HfSSe (No. 164), two-dimensional crystal, N = 3 layers by LDA → cleaving energy 0.21 J m⁻²
SnP₂S₆ (No. 146), two-dimensional crystal, N = 2 layers by PBE+D3(BJ) → cleaving energy 0.31 J m⁻²
Ge₂SSe (No. 6), two-dimensional crystal, 1-layer-thick film by LDA → cleaving energy 0.50 J m⁻²
SnTi₃Se₈ (No. 164), two-dimensional crystal, 1-layer-thick film by PBE+D3(BJ) → cleaving energy 0.48 J m⁻²
AlCl₃ (No. 12), two-dimensional crystal, N = 3 layers by r2SCAN+D4 → cleaving energy 0.16 J m⁻²
SnZnS₂ (No. 160), two-dimensional crystal, N = 3 layers by rev-vdW-DF2 → cleaving energy 0.29 J m⁻²
YCl (No. 166), two-dimensional crystal, 1-layer-thick film by r2SCAN+D3(BJ) → cleaving energy 0.22 J m⁻²
PdPtTe₂Se₂ (No. 6), two-dimensional crystal, N = 2 layers by PBE+D3(BJ) → cleaving energy 1.01 J m⁻²